Crystal & Space group & System & Method & Remark & Result \\
\hline
uranium cadmium oxide UCdO$_4$ & #65 & neutral uranium vacancy (V$_{\mathrm{U}}$), 24-atom host supercell & mBEEF & doubtful: the moment doesn't fit the electron count, so bands are partly filled on this k-mesh & calculated largest gap near E$_F$ 0.299 eV; calculated HOMO-LUMO energy gap ΔE$_{HL}$ 0.000 eV \\
calcium zirconate & #63 & (010) surface, slab thickness = 15.5 Å & HISS & - & IP 4.28 eV \\
TiPd$_3$ intermetallic & #139 & palladium-site cadmium (Cd$_{\mathrm{Pd}}$) (site 2 of 2), 1-in-24 replacement & HSE & - & DOS near E$_F$ (about ±0.4 eV) 0.317 states/eV per atom \\
Al$_5$As$_4$Ga$_2$Sb$_3$ & #160 & neutral aluminum vacancy (V$_{\mathrm{Al}}$) (site 4 of 5), vs. pure elements, 42 atoms/cell & GGA-PBEsol & doubtful: it relaxed to a cell whose proportions differ from the given one's by over 8% & formation enthalpy 3.53 eV \\